[HSE06] baddeleyite (ZrO2), molybdenum-on-zirconium substitution (MoZr), charge +1, spin 1/2, about C1 symmetry, nucleus: Zr with 7 O at 2.03 to 2.28 Å, 3.32 Å from the atom with the most spin (remark: not checked against measurements): quadrupolar coupling constant of ⁹¹Zr = -25.5 MHz, asymmetry parameter η = 0.39